free-standing (0001) film of 4 cation layers cut from layered hexagonal (P63/mmc) GaN, Miller indices referred to a 3.3 × 3.3 × 4.7 Å cell, clean surface | one-shot HSE06 on r2SCAN+rVV10 orbitals and geometries (remark: this method missed its lab check; the k-mesh can miss a band edge) | ionisation energy (from the bulk band edge, face with the higher vacuum level): 5.49 eV | ionisation energy (from the bulk band edge, face with the lower vacuum level): 5.46 eV
the gas-phase dissociation SiH2Et → SiH2 + C2H5 | ωB97M-V//ωB97X-D3(BJ) (remark: not checked against measurements) | bond dissociation energy at 0 K: 2.48 eV